Calculated properties

Al/Mo co-doped orthorhombic Pbcn HfO₂ with 12.5% Al and 6.25% Mo on the cation sites (fully relaxed Hf₂₆Al₄Mo₂O₆₄ supercell, one special quasi-random structure) was studied in r2SCAN+rVV10, where its ECN(O) equals 2.7 and its mean bond length at O sites equals 2.030 Å. Within r2SCAN+rVV10, zinc blende ZnO co-doped with 25% Li and 25% Ga on the cation sites (fully relaxed Zn₂₄Li₁₂Ga₁₂O₄₈ supercell, one special quasi-random structure) is found to have an ECN(O) of 3.8 and a mean bond length at O sites of 1.923 Å. Within r2SCAN+rVV10, polar orthorhombic (Pca21) Hf0.25Zr0.75O2 with Mg on 6.25% of the cation sites and compensating vacancies on 3.12% of the O sites (stress-free, one quasi-random Zr23Hf7Mg2O62 cell) is found to have an ECN(O) of 3.4 and a mean bond length at O sites of 2.133 Å. Zn,Mo co-doped antipolar orthorhombic Pbca ZrO₂ with 6.25% Zn and 6.25% Mo on the cation sites (fully relaxed Zr₂₈Zn₂Mo₂O₆₄ supercell, one special quasi-random structure) was studied in r2SCAN+rVV10, where its ECN(O) equals 3.3 and its mean bond length at O sites equals 2.122 Å. sodium and aluminum co-doped ZnO, hexagonal BN-like polymorph with planarity enforced, 4.17% and 4.17% of cation sites respectively (fully relaxed Zn₄₄Na₂Al₂O₄₈ supercell, one special quasi-random structure) was studied in r2SCAN+rVV10, where its ECN(O) equals 4.4 and its mean bond length at O sites equals 2.017 Å. tetragonal (P42/nmc) HfO2 with Si on 3.12% of the cation sites and Ce on 3.12% of the cation sites (stress-free, one quasi-random Hf30SiCeO64 cell) was studied in r2SCAN+rVV10 (remark: the tetragonal cell is distorted, and is tetragonal only on average), where its ECN(O) equals 3.2 and its mean bond length at O sites equals 2.102 Å. Within r2SCAN+rVV10, Si-doped polar orthorhombic Hf₀.₇₅Zr₀.₂₅O₂ (Pca2₁) with Si on 3.12% of cation sites (fully relaxed Hf₂₃Zr₈SiO₆₄ supercell, one special quasi-random structure) is found to have an ECN(O) of 3.3 and a mean bond length at O sites of 2.109 Å. Within r2SCAN+rVV10, m-phase HfO₂ (P21/c) containing magnesium at 6.25% and tungsten at 6.25% of all cations (fully relaxed Hf₂₈Mg₂W₂O₆₄ supercell, one special quasi-random structure) is found to have an ECN(O) of 3.3 and a mean bond length at O sites of 2.108 Å. tetragonal (P42/nmc) Hf₀.₅Zr₀.₅O₂ doped with 12.5 at.% Ti (cation basis) (-2% biaxial strain relative to the polar phase's (111) plane, lowest-energy orientation for this phase, one Hf₁₄Zr₁₄Ti₄O₆₄ SQS cell) was studied in r2SCAN+rVV10 (remark: the tetragonal cell is distorted, and is tetragonal only on average), where its ECN(O) equals 3.1 and its mean bond length at O sites equals 2.096 Å. tetragonal (P42/nmc) HfO2 with Sr on 6.25% of the cation sites and W on 6.25% of the cation sites (stress-free, one quasi-random Hf28Sr2W2O64 cell) was studied in r2SCAN+rVV10 (remark: the tetragonal cell is distorted, and is tetragonal only on average), where its ECN(O) equals 3.1 and its mean bond length at O sites equals 2.109 Å. polar orthorhombic (Pca21) Hf0.5Zr0.5O2 with Be on 3.12% of the cation sites and compensating vacancies on 1.56% of the O sites (clamped to the polar phase's (001) plane at 0% biaxial strain, in its own lowest orientation, one quasi-random Zr16Hf15BeO63 cell) was studied in r2SCAN+rVV10, where its ECN(O) equals 3.2 and its mean bond length at O sites equals 2.105 Å.